Computed values

- an isolated pair of neutral As and Bi atoms, lowest electronic state found, head-on collision, by centre-of-mass energy: scalar-relativistic CCSD(T) (remark: not checked against measurements; lacks spin-orbit coupling, which matters here) r_min(E = 1 eV) 1.918 Å, r_min(E = 3 eV) 1.845 Å, r_min(E = 10 eV) 1.684 Å, r_min(E = 30 eV) 1.468 Å, r_min(E = 100 eV) 1.192 Å
- an isolated pair of neutral Al and Br atoms, lowest electronic state found, head-on collision, by centre-of-mass energy: scalar-relativistic CCSD(T) (remark: not checked against measurements) r_min(E = 1000 eV) 0.489 Å, r_min(E = 3000 eV) 0.3206 Å
- Rh–Tl pair (neutral atoms, isolated), lowest state found, impact parameter b = 0, vs. E_cm: scalar-relativistic ωB97M-V (remark: not checked against measurements; lacks spin-orbit coupling, which matters here) r_min(E = 1 eV) 2.021 Å, r_min(E = 3 eV) 1.922 Å, r_min(E = 10 eV) 1.744 Å, r_min(E = 30 eV) 1.529 Å, r_min(E = 100 eV) 1.254 Å
- Sc–Sb pair (neutral atoms, isolated), lowest state found, impact parameter b = 0, vs. E_cm: scalar-relativistic CCSD(T) (remark: not checked against measurements) r_min(E = 1 eV) 2.034 Å, r_min(E = 3 eV) 1.925 Å, r_min(E = 10 eV) 1.713 Å, r_min(E = 30 eV) 1.446 Å, r_min(E = 100 eV) 1.139 Å, r_min(E = 300 eV) 0.857 Å
- system of two uncharged Pt atoms in free space, lowest state found, impact parameter b = 0, vs. E_cm: scalar-relativistic MP2 (remark: not checked against measurements) r_min(E = 300 eV) 1.020 Å
- Al–Si pair (neutral atoms, isolated), lowest state found, impact parameter b = 0, vs. E_cm: scalar-relativistic LDA (remark: not checked against measurements) r_min(E = 1 eV) 1.704 Å, r_min(E = 3 eV) 1.609 Å, r_min(E = 10 eV) 1.409 Å, r_min(E = 30 eV) 1.129 Å, r_min(E = 100 eV) 0.817 Å, r_min(E = 300 eV) 0.597 Å
- Lu–Os pair (neutral atoms, isolated), lowest state found, impact parameter b = 0, vs. E_cm: scalar-relativistic CCSD(T) (remark: not checked against measurements) r_min(E = 300 eV) 0.973 Å
- Mg–Se pair (neutral atoms, isolated), lowest state found, impact parameter b = 0, vs. E_cm: scalar-relativistic LDA (remark: not checked against measurements) r_min(E = 1000 eV) 0.4665 Å, r_min(E = 3000 eV) 0.3083 Å
- Sr–Hg pair (neutral atoms, isolated), lowest state found, impact parameter b = 0, vs. E_cm: scalar-relativistic CCSD(T) (remark: not checked against measurements) r_min(E = 1000 eV) 0.725 Å, r_min(E = 3000 eV) 0.526 Å
- Ar–Se pair (neutral atoms, isolated), lowest state found, impact parameter b = 0, vs. E_cm: scalar-relativistic Hartree-Fock (remark: not checked against measurements) r_min(E = 1000 eV) 0.528 Å, r_min(E = 3000 eV) 0.3538 Å
- system of two uncharged Sn atoms in free space, lowest state found, impact parameter b = 0, vs. E_cm: scalar-relativistic Hartree-Fock (remark: not checked against measurements) r_min(E = 1000 eV) 0.731 Å, r_min(E = 3000 eV) 0.528 Å
- Mg–Br pair (neutral atoms, isolated), lowest state found, impact parameter b = 0, vs. E_cm: scalar-relativistic CCSD(T) (remark: not checked against measurements) r_min(E = 3000 eV) 0.3121 Å